First-principles data

compound  symmetry  case  functional  remark  surface energy per unit area [J/m2]  experimental value
MnP-type PdGe (010)  Pnma  5.3 Å thick film  DFT-PBEsol  doubtful: it includes the strain energy of another functional's geometry  1.23  -
tetragonal BaAl4 (100)  I4/mmm  13.6 Å thick film  WC  doubtful: it includes the strain energy of another functional's geometry  0.93  -
orthorhombic KNaTe (001)  Pnma  18.7 Å thick film  PBE+D4  doubtful: it includes the strain energy of another functional's geometry  0.34  -
monoclinic GeSiN2O (001)  P2_1  14.4 Å thick film  MACE-MPA-0 (machine-learned potential)  -  1.41  -
tetragonal NbAs (100)  I4_1md  3.5 Å thick film  PET-OMat-S (machine-learned potential)  -  1.70  -
B2 ZrRu (110)  Pm-3m  4.6 Å thick film  MACE-MPA-0 (machine-learned potential)  -  1.80  -
monteponite (CdO)  -  (001) surface plane, 11.9 Å thick film  PBE+D3  doubtful: it includes the strain energy of another functional's geometry  0.86  CdO (Fm-3m): mean surface energy = 0.5 J/m² (rough surface enthalpy from heat of dissolution of powder, heat of solution calorimetry)
β-HgS (110)  F-43m  16.7 Å thick film  PET-OMAD-S+D3(BJ) (machine-learned potential)  -  0.45  -
ilmenite-type MgTiO3 (11-20)  -  7.6 Å thick film  DFT-PBEsol  -  1.41  -
hexagonal SrAgAs (11-20)  P6_3/mmc  6.7 Å thick film  DFT-PBE  doubtful: it includes the strain energy of another functional's geometry  0.83  -
monoclinic Ge2STe (010)  Cm  6.0 Å thick film  revPBE  doubtful: it includes the strain energy of another functional's geometry  0.22  -
In2NP  Pmc21  (110) surface, 13.3 Å film  SevenNet-l3i5 (machine-learned potential)  -  0.56  -
rhombohedral AgInGe2O6 (11-20)  R-3  5.2 Å thick film  MACE-MPA-0 (machine-learned potential)  -  0.38  -
clausthalite (PbSe)  -  (001) surface plane, 6.2 Å thick film  rSCAN  -  0.17  -
tetragonal NaGaTe2 (101)  I4/mcm  13.0 Å thick film  PET-OMat-S (machine-learned potential)  -  0.28  -
B2 AlFe (110)  -  6.0 Å thick film  PET-OMat-S (machine-learned potential)  -  1.96  -
monoclinic WTiO4 (001)  P2/c  4.9 Å thick film  DFT-PBE  -  0.72  -
orthorhombic In2AuSb3 (010)  Imm2  7.0 Å thick film  r²SCAN+rVV10  -  0.64  -
trigonal Ca2Zn2S3Se (11-20)  P3m1  6.3 Å thick film  DFT (LDA)  doubtful: it includes the strain energy of another functional's geometry  0.52  -
SiO2  Pna21  (100) surface, 5.1 Å film  DFT-PBEsol  doubtful: it includes the strain energy of another functional's geometry  0.70  SiO2 (phase not stated): mean surface energy = 0.287 J/m²
monoclinic InAlPAs (010)  Pm  10.2 Å thick film  DFT-PBE  doubtful: it includes the strain energy of another functional's geometry  0.63  -
alpha-ThSi2-type LaSi2 (100)  I4_1/amd  6.4 Å thick film  r²SCAN+SOC  doubtful: it includes the strain energy of another functional's geometry  1.07  -
monoclinic CdSn2O3 (100)  C2/m  13.7 Å thick film  vdW-DF-C09  doubtful: it includes the strain energy of another functional's geometry  0.76  -
wurtzite MgO (10-10)  -  5.7 Å thick film  DFT (LDA)  doubtful: it includes the strain energy of another functional's geometry  1.50  MgO (Fm-3m): surface energy = 1.2 J/m² (single crystal, solid-vapour)
monoclinic Ni3Sn4 (001)  C2/m  15.3 Å thick film  DFT-PBE  -  0.86  -
monoclinic AgIn (100)  C2/m  9.6 Å thick film  DFT-PBEsol  doubtful: the cells may differ in a second way, such as a distortion that only some of them made, so their differences needn't come from the stated change  0.63  -
AgCuAl  Imm2  (010) surface, 6.3 Å film  PET-OMat-S (machine-learned potential)  -  1.23  -
TiTaC2  R-3m  (10-10) surface, 3.6 Å film  PET-OMat-S (machine-learned potential)  -  2.84  -
tetragonal LaRh2As2 (100)  P4/nmm  4.3 Å thick film  DFT-r2SCAN  doubtful: it includes the strain energy of another functional's geometry  1.06  -
cotunnite-type SrH2 (001)  Pnma  7.2 Å thick film  optB88-vdW  doubtful: it includes the strain energy of another functional's geometry  0.71  -
rhombohedral Ga3Al2P5 (11-20)  R3m  7.8 Å thick film  PET-OMat-S+D3(BJ) (machine-learned potential)  -  1.08  -
D022-TiGa3  I4/mmm  (100) surface, 3.8 Å film  SCAN  doubtful: it includes the strain energy of another functional's geometry  1.63  -